1. Sr$_{2}$AuO$_{2}$Br in R$\bar{3}$m, rhombohedral: DFT-PBEsol electron effective mass 0.60 mₑ
2. KLi$_{5}$H$_{4}$At$_{2}$ in C222, orthorhombic: DFT-PBEsol (remark: doubtful) electron effective mass 0.70 mₑ
3. BaTiV2O8 in P-3m1: DFT-PBEsol electron effective mass 1.03 mₑ
4. Ag$_{2}$Bi$_{2}$O$_{2}$SSe in P4mm, tetragonal: rVV10 electron effective mass 0.19 mₑ